Simulation summary

Zn2SiO5 (Imm2)
functional: DFT-HSE06
calculated VBM–CBM gap: 4.46 eV

C$_6$H$_7$O$_2$N$_3$ (P2$_1$2$_1$2$_1$)
functional: DFT-HSE06
calculated VBM–CBM gap: 1.97 eV